Formula	Space group	Case	Theory	Remark	Result
Co	P6_3/mmc, No. 194	suspended (0001)-oriented film, 0.79 nm in thickness,, 4 atomic planes, ordered array of 9.6 N adatoms per nm² on the upper surface	GGA-PBEsol	a lower magnetic state may have been missed	maximum magnetic moment per atomic site 1.70 μ_B; lowest site magnetic moment (largest moment taken as positive) -0.04 μ_B; signed sum of atomic magnetic moments in the 9-atom cell 11.23 μ_B
added Rh atom in a-Zn2SiO4	-	net charge +1, Fermi energy at midgap, cell average over ground-state sites	r2SCAN+rVV10 on r2SCAN geometries	not checked against measurements; a learned potential made the glass	solution energy with bulk rhodium as the reference state 1.54 eV; solution energy relative to a free Rh atom -4.25 eV